Relaxed structures from a DFT study of CH3 adsorbed on Mo(110) precovered with 2.9 (CH3)3CN per nm²

They can include metastable forms and reference structures, such as a clean host or a free molecule. Learned potentials proposed many of the starting structures, and made any amorphous part.

A slab (C21H48Mo100N5), relaxed in rev-vdW-DF2 with the first 50 atoms held:
174
Lattice="13.6343 0 0 -4.5448 12.8545 0 0 0 25" pbc="T T F"
Mo 0 0 6
Mo 2.727 0 6
Mo 5.454 0 6
Mo 8.181 0 6
Mo 10.907 0 6
Mo -0.909 2.571 6
Mo 1.818 2.571 6
Mo 4.545 2.571 6
Mo 7.272 2.571 6
Mo 9.998 2.571 6
Mo -1.818 5.142 6
Mo 0.909 5.142 6
Mo 3.636 5.142 6
Mo 6.363 5.142 6
Mo 9.089 5.142 6
Mo -2.727 7.713 6
Mo 0 7.713 6
Mo 2.727 7.713 6
Mo 5.454 7.713 6
Mo 8.181 7.713 6
Mo -3.636 10.284 6
Mo -0.909 10.284 6
Mo 1.818 10.284 6
Mo 4.545 10.284 6
Mo 7.272 10.284 6
Mo 0.909 1.286 8.226
Mo 3.636 1.286 8.226
Mo 6.363 1.286 8.226
Mo 9.089 1.286 8.226
Mo 11.816 1.286 8.226
Mo 0 3.856 8.226
Mo 2.727 3.856 8.226
Mo 5.454 3.856 8.226
Mo 8.181 3.856 8.226
Mo 10.907 3.856 8.226
Mo -0.909 6.427 8.226
Mo 1.818 6.427 8.226
Mo 4.545 6.427 8.226
Mo 7.272 6.427 8.226
Mo 9.999 6.427 8.226
Mo -1.818 8.998 8.226
Mo 0.909 8.998 8.226
Mo 3.636 8.998 8.226
Mo 6.363 8.998 8.226
Mo 9.089 8.998 8.226
Mo -2.727 11.569 8.226
Mo 0 11.569 8.226
Mo 2.727 11.569 8.226
Mo 5.454 11.569 8.226
Mo 8.181 11.569 8.226
Mo 1.823 2.569 10.394
Mo 10.006 2.579 10.434
Mo 11.805 5.121 10.423
Mo 5.466 7.718 10.443
Mo -3.632 10.293 10.444
Mo 1.831 10.274 10.399
Mo 7.281 10.268 10.443
Mo 2.729 0.007 10.459
Mo 8.182 0.014 10.469
Mo -0.894 2.559 10.453
Mo 4.536 2.574 10.461
Mo 7.273 2.562 10.461
Mo 0.906 5.13 10.473
Mo 3.642 5.147 10.477
Mo 6.352 5.12 10.453
Mo 9.074 5.144 10.458
Mo -2.72 7.727 10.464
Mo -0.006 7.702 10.473
Mo 2.737 7.718 10.477
Mo 8.185 7.715 10.487
Mo -0.898 10.281 10.464
Mo 4.538 10.287 10.456
Mo 0.922 12.846 10.465
Mo 6.367 12.849 10.481
Mo 9.085 12.848 10.471
Mo 9.099 1.246 12.642
Mo 0.937 1.306 12.622
Mo 3.625 1.27 12.578
Mo 6.336 1.301 12.644
Mo 2.731 3.803 12.645
Mo 5.511 3.848 12.643
Mo 10.949 3.812 12.592
Mo 0.014 3.878 12.575
Mo 8.192 3.936 12.614
Mo 10.069 6.34 12.603
Mo 1.822 6.421 12.608
Mo -1.852 9.002 12.648
Mo 0.925 9.021 12.641
Mo 3.622 8.979 12.591
Mo 6.328 9.036 12.625
Mo -2.674 11.504 12.582
Mo 2.704 11.533 12.632
Mo 5.524 11.517 12.579
Mo 0.012 11.56 12.576
Mo 11.768 1.307 12.652
Mo -0.894 6.424 12.653
Mo 4.538 6.407 12.665
Mo 7.246 6.491 12.666
Mo 9.081 8.986 12.675
Mo 8.223 11.609 12.676
N 7.677 0.292 13.918
N 13.19 0.426 13.948
N 4.081 4.759 13.945
N -0.452 8.055 13.937
N 7.68 8.096 13.975
C 9.763 4.631 14.343
H 8.769 4.261 14.727
H 9.847 5.68 14.727
H 10.528 4.053 14.915
H 5.071 11.892 15.238
C 7.765 0.17 15.403
H 1.898 0.464 15.448
C 13.347 0.505 15.434
H 0.452 2.56 15.369
C 4.033 4.662 15.441
H 1.35 6.777 15.448
C -0.409 8.024 15.43
H 6.352 9.955 15.404
H 9.374 1.636 15.545
H 5.077 2.758 15.501
H 2.63 3.002 15.479
C 7.646 8.213 15.469
H 5.463 8.428 15.525
H 8.871 10.014 15.482
H 3.618 10.878 15.451
H -3.402 11.708 15.451
H 12.333 2.424 15.637
H 6.158 4.171 15.576
H 1.847 4.601 15.552
H -0.995 5.926 15.565
H 7.087 6.101 15.572
H -2.359 7.073 15.625
H 1.714 8.523 15.552
H -1.878 9.629 15.629
H -0.189 10.18 15.643
H 1.388 11.867 15.599
H 5.684 0.768 15.714
H 7.738 2.32 15.74
H 3.39 6.728 15.692
H 9.788 8.507 15.684
H 5.142 6.483 15.766
H 7.571 11.59 15.764
C 4.099 11.82 15.76
C -3.492 12.734 15.847
H 11.239 0.279 15.866
C -0.326 1.974 15.882
C 5.189 3.772 15.914
C 2.718 4.02 15.894
C 1.02 7.734 15.887
C 6.363 8.957 15.868
C 8.375 1.456 15.979
C -1.323 6.907 15.952
C 8.854 9.02 15.952
C -0.865 9.38 15.983
C 1.819 12.803 15.99
C 4.177 6.053 16.052
C 7.698 6.827 16.129
C 7.64 12.63 16.11
H 8.727 6.445 16.163
H 4.299 11.778 16.844
H -3.401 12.69 16.945
H -0.164 2.047 16.97
H 5.202 3.704 17.015
H 2.684 3.95 16.994
H 1.078 7.646 16.984
H 6.307 9.08 16.962
H 8.825 9.148 17.047
H 8.478 1.383 17.074
H -1.302 6.872 17.053
H -0.871 9.365 17.085
H 1.869 12.738 17.088
H 4.13 6.006 17.153
H 7.326 6.874 17.164
H 7.765 12.627 17.204

A slab (C21H48Mo100N5), relaxed in rev-vdW-DF2 with the first 50 atoms held:
174
Lattice="13.6343 0 0 -4.5448 12.8545 0 0 0 25" pbc="T T F"
Mo 0 0 6
Mo 2.727 0 6
Mo 5.454 0 6
Mo 8.181 0 6
Mo 10.907 0 6
Mo -0.909 2.571 6
Mo 1.818 2.571 6
Mo 4.545 2.571 6
Mo 7.272 2.571 6
Mo 9.998 2.571 6
Mo -1.818 5.142 6
Mo 0.909 5.142 6
Mo 3.636 5.142 6
Mo 6.363 5.142 6
Mo 9.089 5.142 6
Mo -2.727 7.713 6
Mo 0 7.713 6
Mo 2.727 7.713 6
Mo 5.454 7.713 6
Mo 8.181 7.713 6
Mo -3.636 10.284 6
Mo -0.909 10.284 6
Mo 1.818 10.284 6
Mo 4.545 10.284 6
Mo 7.272 10.284 6
Mo 0.909 1.286 8.226
Mo 3.636 1.286 8.226
Mo 6.363 1.286 8.226
Mo 9.089 1.286 8.226
Mo 11.816 1.286 8.226
Mo 0 3.856 8.226
Mo 2.727 3.856 8.226
Mo 5.454 3.856 8.226
Mo 8.181 3.856 8.226
Mo 10.907 3.856 8.226
Mo -0.909 6.427 8.226
Mo 1.818 6.427 8.226
Mo 4.545 6.427 8.226
Mo 7.272 6.427 8.226
Mo 9.999 6.427 8.226
Mo -1.818 8.998 8.226
Mo 0.909 8.998 8.226
Mo 3.636 8.998 8.226
Mo 6.363 8.998 8.226
Mo 9.089 8.998 8.226
Mo -2.727 11.569 8.226
Mo 0 11.569 8.226
Mo 2.727 11.569 8.226
Mo 5.454 11.569 8.226
Mo 8.181 11.569 8.226
Mo -0.896 2.577 10.432
Mo 7.263 2.567 10.44
Mo 0.9 5.13 10.433
Mo 6.378 5.136 10.444
Mo -2.705 7.729 10.448
Mo 8.185 7.684 10.435
Mo 4.564 10.276 10.404
Mo -1.8 12.853 10.386
Mo 0.009 0.001 10.484
Mo 10.918 0.003 10.487
Mo 1.832 2.559 10.454
Mo 4.551 2.58 10.469
Mo 9.99 2.558 10.466
Mo 3.641 5.141 10.479
Mo 9.091 5.136 10.485
Mo 11.809 5.15 10.457
Mo 0.003 7.719 10.462
Mo 2.713 7.708 10.47
Mo 5.45 7.72 10.458
Mo -0.911 10.293 10.457
Mo 1.834 10.275 10.465
Mo 7.276 10.275 10.485
Mo 9.986 10.28 10.466
Mo 0.906 12.849 10.458
Mo 3.643 12.844 10.462
Mo 0.893 1.269 12.569
Mo 3.637 1.253 12.622
Mo 6.443 1.26 12.58
Mo 9.063 1.318 12.638
Mo 0.046 3.831 12.593
Mo 11.005 3.818 12.588
Mo 2.689 3.895 12.646
Mo -0.972 6.387 12.619
Mo 1.855 6.433 12.642
Mo 4.617 6.377 12.58
Mo 7.224 6.434 12.616
Mo -1.767 8.922 12.624
Mo 0.881 9.012 12.643
Mo 3.655 9.03 12.642
Mo 6.365 9.016 12.581
Mo 9.117 8.967 12.634
Mo 5.465 11.546 12.649
Mo -2.65 11.594 12.611
Mo 0.002 11.581 12.592
Mo 2.738 11.553 12.565
Mo 11.828 1.23 12.678
Mo 5.434 3.805 12.678
Mo 8.197 3.87 12.679
Mo 9.934 6.448 12.684
Mo 8.263 11.518 12.706
N 10.372 0.328 13.948
N 3.988 2.854 13.944
N 2.266 8.09 13.925
N 9.771 10.517 13.934
N 8.577 5.496 13.978
C -1.131 4.675 14.342
H 11.535 4.24 14.71
H -1.131 5.736 14.725
H -0.342 4.152 14.932
H -2.182 8.764 15.094
H -1.412 10.38 15.276
C 10.311 0.306 15.44
H 2.111 1.535 15.372
C 3.95 2.71 15.433
H 6.352 6.006 15.415
H 4.167 6.87 15.371
C 2.35 8.07 15.415
C -3.594 10.408 15.407
H 4.515 0.596 15.469
H 8.414 1.397 15.487
H 5.895 1.723 15.483
H 7.347 3.647 15.519
C 8.468 5.519 15.473
H 1.686 5.992 15.526
H 10.166 6.904 15.54
H 7.396 7.432 15.492
H 4.461 8.62 15.516
H 7.299 11.659 15.542
H 10.836 2.409 15.646
H 1.856 3.273 15.637
H 9.028 8.528 15.621
C -2.231 9.737 15.632
H 2.559 10.234 15.599
H 5.652 10.99 15.59
H -2.688 12.361 15.618
H 3.699 12.485 15.57
H 12.235 1.312 15.668
H 0.379 7.196 15.704
H 0.874 9.661 15.656
H 9.097 3.465 15.763
H 5.425 4.268 15.773
H 3.739 4.836 15.787
C 3.798 7.799 15.839
H 9.184 12.383 15.837
C 8.859 0.481 15.905
C 4.871 1.561 15.867
C 2.512 2.423 15.885
C 7.275 6.404 15.861
H 7.957 9.908 15.879
C 6.29 11.819 15.941
C 11.19 1.432 16.003
C 8.231 4.1 15.994
C 1.426 6.973 15.962
C 1.904 9.43 15.972
C -3.539 11.803 16.038
C 4.404 4.015 16.086
H 10.537 5.271 16.136
C 9.764 6.051 16.108
C 8.97 9.531 16.056
H -2.068 9.518 16.701
H 3.878 7.69 16.933
H 8.813 0.54 17.005
H 4.921 1.494 16.965
H 2.476 2.252 16.973
H 7.149 6.434 16.956
H 6.338 11.792 17.043
H 11.171 1.43 17.104
H 8.082 4.103 17.087
H 9.582 6.379 17.144
H 1.512 6.901 17.058
H 1.941 9.423 17.073
H 9.135 9.45 17.143
H -3.402 11.726 17.129
H 4.388 3.928 17.184

A slab (C21H48Mo100N5), relaxed in rev-vdW-DF2 with the first 50 atoms held:
174
Lattice="13.6343 0 0 -4.5448 12.8545 0 0 0 25" pbc="T T F"
Mo 0 0 6
Mo 2.727 0 6
Mo 5.454 0 6
Mo 8.181 0 6
Mo 10.907 0 6
Mo -0.909 2.571 6
Mo 1.818 2.571 6
Mo 4.545 2.571 6
Mo 7.272 2.571 6
Mo 9.998 2.571 6
Mo -1.818 5.142 6
Mo 0.909 5.142 6
Mo 3.636 5.142 6
Mo 6.363 5.142 6
Mo 9.089 5.142 6
Mo -2.727 7.713 6
Mo 0 7.713 6
Mo 2.727 7.713 6
Mo 5.454 7.713 6
Mo 8.181 7.713 6
Mo -3.636 10.284 6
Mo -0.909 10.284 6
Mo 1.818 10.284 6
Mo 4.545 10.284 6
Mo 7.272 10.284 6
Mo 0.909 1.286 8.226
Mo 3.636 1.286 8.226
Mo 6.363 1.286 8.226
Mo 9.089 1.286 8.226
Mo 11.816 1.286 8.226
Mo 0 3.856 8.226
Mo 2.727 3.856 8.226
Mo 5.454 3.856 8.226
Mo 8.181 3.856 8.226
Mo 10.907 3.856 8.226
Mo -0.909 6.427 8.226
Mo 1.818 6.427 8.226
Mo 4.545 6.427 8.226
Mo 7.272 6.427 8.226
Mo 9.999 6.427 8.226
Mo -1.818 8.998 8.226
Mo 0.909 8.998 8.226
Mo 3.636 8.998 8.226
Mo 6.363 8.998 8.226
Mo 9.089 8.998 8.226
Mo -2.727 11.569 8.226
Mo 0 11.569 8.226
Mo 2.727 11.569 8.226
Mo 5.454 11.569 8.226
Mo 8.181 11.569 8.226
Mo 1.823 2.57 10.394
Mo 10.005 2.58 10.434
Mo 11.806 5.122 10.423
Mo 5.467 7.719 10.442
Mo -3.632 10.293 10.444
Mo 1.831 10.275 10.399
Mo 7.281 10.269 10.443
Mo 2.729 0.008 10.459
Mo 8.182 0.015 10.469
Mo -0.894 2.559 10.453
Mo 4.536 2.575 10.461
Mo 7.273 2.563 10.462
Mo 0.906 5.13 10.474
Mo 3.642 5.148 10.476
Mo 6.352 5.121 10.453
Mo 9.074 5.145 10.459
Mo -2.72 7.727 10.464
Mo -0.006 7.702 10.473
Mo 2.738 7.718 10.477
Mo 8.185 7.716 10.488
Mo -0.897 10.281 10.464
Mo 4.538 10.287 10.456
Mo 0.922 12.847 10.465
Mo 6.367 12.85 10.481
Mo 9.085 12.849 10.471
Mo 9.098 1.248 12.642
Mo 0.937 1.307 12.622
Mo 3.625 1.272 12.578
Mo 6.336 1.303 12.643
Mo 2.73 3.803 12.645
Mo 10.949 3.814 12.592
Mo 0.014 3.88 12.576
Mo 5.51 3.85 12.643
Mo 8.191 3.938 12.615
Mo 10.07 6.342 12.603
Mo 1.823 6.421 12.608
Mo -1.851 9.004 12.648
Mo 0.926 9.021 12.641
Mo 3.622 8.98 12.59
Mo 6.328 9.038 12.626
Mo -2.674 11.506 12.582
Mo 2.704 11.534 12.632
Mo 5.524 11.518 12.58
Mo 0.012 11.562 12.576
Mo 11.768 1.309 12.652
Mo -0.892 6.426 12.655
Mo 4.54 6.41 12.663
Mo 7.247 6.493 12.667
Mo 9.082 8.988 12.674
Mo 8.224 11.612 12.678
N 7.676 0.294 13.918
N 13.188 0.432 13.949
N 4.077 4.765 13.944
N -0.452 8.059 13.939
N 7.681 8.099 13.975
C 9.762 4.633 14.343
H 8.768 4.264 14.727
H 9.847 5.683 14.728
H 10.528 4.056 14.916
H 5.07 11.897 15.242
C 7.761 0.173 15.403
C 13.344 0.519 15.435
H 0.449 2.575 15.359
C 4.03 4.677 15.44
C -0.41 8.037 15.432
H 6.359 9.965 15.403
H 1.896 0.478 15.45
H 9.368 1.642 15.546
H 5.065 2.769 15.512
H 2.621 3.024 15.493
H 1.355 6.797 15.463
C 7.65 8.222 15.469
H 5.467 8.44 15.53
H 8.873 10.024 15.475
H 3.618 10.881 15.453
H -3.405 11.722 15.464
H 12.33 2.44 15.627
H 6.153 4.178 15.572
H 1.844 4.627 15.554
H -0.989 5.937 15.577
H 7.094 6.109 15.583
H -2.356 7.08 15.632
H 1.711 8.545 15.552
H -1.884 9.639 15.621
H -0.198 10.195 15.635
H 1.386 11.868 15.597
H 5.68 0.769 15.71
H 7.731 2.323 15.739
H 5.148 6.496 15.747
H 3.397 6.748 15.679
H 9.793 8.519 15.673
H 7.571 11.605 15.78
C 4.097 11.825 15.763
H 11.236 0.293 15.864
C -0.329 1.991 15.875
C 5.184 3.786 15.917
C 2.714 4.045 15.899
C 1.02 7.756 15.893
C 6.369 8.968 15.869
C 8.859 9.03 15.946
C -3.495 12.751 15.853
C 8.368 1.46 15.979
C 4.182 6.073 16.041
C -1.32 6.919 15.96
C -0.871 9.394 15.978
C 1.815 12.804 15.988
C 7.705 6.838 16.134
C 7.637 12.648 16.115
H 8.735 6.458 16.168
H 4.294 11.783 16.847
H -0.167 2.07 16.963
H 5.2 3.727 17.018
H 2.68 3.985 17
H 1.077 7.678 16.991
H 6.317 9.095 16.963
H 8.837 9.159 17.041
H -3.404 12.714 16.951
H 8.47 1.388 17.074
H 4.14 6.035 17.142
H -1.3 6.89 17.061
H -0.88 9.384 17.081
H 1.863 12.741 17.087
H 7.336 6.89 17.171
H 7.759 12.657 17.21

A slab (C21H48Mo100N5), relaxed in rev-vdW-DF2 with the first 50 atoms held:
174
Lattice="13.6343 0 0 -4.5448 12.8545 0 0 0 25" pbc="T T F"
Mo 0 0 6
Mo 2.727 0 6
Mo 5.454 0 6
Mo 8.181 0 6
Mo 10.907 0 6
Mo -0.909 2.571 6
Mo 1.818 2.571 6
Mo 4.545 2.571 6
Mo 7.272 2.571 6
Mo 9.998 2.571 6
Mo -1.818 5.142 6
Mo 0.909 5.142 6
Mo 3.636 5.142 6
Mo 6.363 5.142 6
Mo 9.089 5.142 6
Mo -2.727 7.713 6
Mo 0 7.713 6
Mo 2.727 7.713 6
Mo 5.454 7.713 6
Mo 8.181 7.713 6
Mo -3.636 10.284 6
Mo -0.909 10.284 6
Mo 1.818 10.284 6
Mo 4.545 10.284 6
Mo 7.272 10.284 6
Mo 0.909 1.286 8.226
Mo 3.636 1.286 8.226
Mo 6.363 1.286 8.226
Mo 9.089 1.286 8.226
Mo 11.816 1.286 8.226
Mo 0 3.856 8.226
Mo 2.727 3.856 8.226
Mo 5.454 3.856 8.226
Mo 8.181 3.856 8.226
Mo 10.907 3.856 8.226
Mo -0.909 6.427 8.226
Mo 1.818 6.427 8.226
Mo 4.545 6.427 8.226
Mo 7.272 6.427 8.226
Mo 9.999 6.427 8.226
Mo -1.818 8.998 8.226
Mo 0.909 8.998 8.226
Mo 3.636 8.998 8.226
Mo 6.363 8.998 8.226
Mo 9.089 8.998 8.226
Mo -2.727 11.569 8.226
Mo 0 11.569 8.226
Mo 2.727 11.569 8.226
Mo 5.454 11.569 8.226
Mo 8.181 11.569 8.226
Mo 1.824 2.578 10.396
Mo 10.005 2.578 10.438
Mo 11.786 5.125 10.418
Mo 5.457 7.714 10.447
Mo -3.628 10.291 10.45
Mo 1.823 10.288 10.39
Mo 7.28 10.266 10.44
Mo 2.727 0.012 10.46
Mo 8.185 0.017 10.468
Mo -0.896 2.562 10.453
Mo 4.537 2.575 10.459
Mo 7.276 2.562 10.457
Mo 0.91 5.136 10.477
Mo 3.64 5.146 10.488
Mo 6.353 5.125 10.453
Mo 9.072 5.146 10.46
Mo -2.721 7.732 10.462
Mo 0.003 7.697 10.468
Mo 2.732 7.713 10.486
Mo 8.182 7.713 10.491
Mo -0.9 10.283 10.469
Mo 4.535 10.287 10.452
Mo 9.087 12.849 10.47
Mo 0.92 12.851 10.461
Mo 6.367 12.851 10.48
Mo 9.1 1.247 12.647
Mo 0.936 1.305 12.619
Mo 3.621 1.27 12.568
Mo 6.334 1.304 12.637
Mo 2.727 3.843 12.65
Mo 5.524 3.835 12.633
Mo 10.941 3.81 12.592
Mo 0.018 3.873 12.557
Mo 8.193 3.947 12.614
Mo -0.925 6.421 12.629
Mo 10.091 6.352 12.632
Mo -1.89 9.017 12.633
Mo 3.629 8.979 12.577
Mo 6.319 9.037 12.617
Mo 0.933 9.052 12.623
Mo -2.676 11.511 12.59
Mo 2.695 11.548 12.627
Mo 5.522 11.523 12.575
Mo 0.015 11.552 12.59
Mo 11.77 1.309 12.655
Mo 4.507 6.394 12.683
Mo 1.766 6.466 12.696
Mo 7.243 6.497 12.662
Mo 9.074 8.987 12.679
Mo 8.216 11.611 12.673
N 7.671 0.299 13.919
N 13.197 0.412 13.948
N 0.323 7.516 13.93
N 4.142 4.708 13.958
N 7.66 8.115 13.972
C 9.772 4.652 14.35
H 8.773 4.3 14.735
H 9.889 5.699 14.747
H 10.53 4.053 14.911
H -1.272 9.348 15.105
H -2.038 7.727 15.297
H 6.31 9.998 15.346
H 5.039 11.874 15.262
C 7.749 0.177 15.405
H 1.902 0.428 15.45
C 13.352 0.49 15.435
H 0.48 2.533 15.365
H 3.062 2.632 15.443
H 5.468 2.847 15.438
C 4.119 4.539 15.446
C 0.128 7.696 15.403
H 3.568 10.877 15.438
H 1.992 4.053 15.493
C 7.595 8.247 15.465
H 5.418 8.473 15.497
H 1.162 9.602 15.546
H 8.901 9.989 15.46
H -3.411 11.678 15.464
H 9.396 1.599 15.552
H 12.36 2.421 15.63
H 6.303 4.406 15.59
H 6.845 6.223 15.614
C -1.221 8.378 15.647
H 1.339 11.92 15.592
H 5.681 0.824 15.714
H 7.781 2.329 15.739
H -0.699 5.7 15.669
H 2.236 8.203 15.734
H 11.24 0.269 15.848
H 3.042 6.383 15.788
H 4.803 6.568 15.817
H 9.735 8.453 15.772
C 6.317 9.011 15.834
H 7.575 11.58 15.779
C 4.057 11.81 15.765
C -0.306 1.96 15.88
C 2.946 3.646 15.862
C 5.41 3.847 15.898
H 1.054 5.792 15.937
C -3.493 12.708 15.852
C 8.39 1.447 15.982
C 1.237 8.589 15.977
C 8.815 9.019 15.971
C 1.796 12.842 15.987
C 3.977 5.907 16.109
C 0.107 6.325 16.09
H 8.558 6.384 16.073
C 7.573 6.867 16.123
C 7.638 12.625 16.109
H -1.377 8.597 16.716
H 6.252 9.162 16.925
H 4.235 11.753 16.852
H -0.145 2.035 16.968
H 2.89 3.566 16.96
H 5.424 3.729 16.994
H -3.403 12.671 16.95
H 8.486 1.373 17.077
H 1.141 8.669 17.072
H 8.741 9.198 17.056
H 1.842 12.773 17.086
H 3.968 5.818 17.208
H -0.059 6.437 17.173
H 7.288 6.945 17.184
H 7.752 12.639 17.205
